compound  system  theory  remark  energy to press the molecule through the layer, relative to the gas [eV]
AlH(CH$_3$)$_2$ on the Al/Sc-terminated (111) surface of Al$_3$Sc at an initial CH$_3$ coverage of 8.6 nm⁻²  lateral cell area: 1.16 nm²  r2SCAN+rVV10//rev-vdW-DF2  a rough estimate, and no saddle; the path's top lies elsewhere  0.41
Si2H6 adsorbed on Si-terminated TaSi2(10-12) precovered with 9.2 Cl per nm²  1.53 nm² cell  rev-vdW-DF2  may include a further rebuilding of the surface; the layer is metastable; a rough estimate, and no saddle  1.28
SiH$_3$N(CH$_3$)$_2$* on Si-terminated NbSi$_2$(10$\bar{1}$2) precovered by CH$_3$* at 7.8 nm⁻²  lateral cell area: 1.53 nm²  RPBE//rev-vdW-DF2  may include a further rebuilding of the surface; a rough estimate, and no saddle; the path's top lies elsewhere  1.47
MoO$_2$Br$_2$ on CH$_3$-precovered (6.5 nm⁻²) Si-terminated tetragonal MoSi$_2$(112)  lateral cell area: 1.24 nm²  optB88-vdW//rev-vdW-DF2  the layer has a lower arrangement that the search missed; may include a further rebuilding of the surface; a rough estimate, and no saddle; the path's top lies elsewhere  0.08
TiBr$_4$ on Si-terminated C54 TiSi$_2$(111) with 17.6 preadsorbed H atoms per nm²  lateral cell area: 1.36 nm²  r2SCAN+rVV10//rev-vdW-DF2  the layer has a lower arrangement that the search missed; the search may have missed a lower arrangement of the layer; may include a further rebuilding of the surface; a rough estimate, and no saddle; the path's top lies elsewhere  0.21
Rh(CH2CHCH2)(CO)2 adsorbed on Si-terminated MnP-type RhSi(011) (axes b < a < c) precovered with 7.6 CH3 per nm²  1.58 nm² cell  optB88-vdW//rev-vdW-DF2  the search may have missed a lower arrangement of the layer; a rough estimate, and no saddle; the path's top lies elsewhere  0.38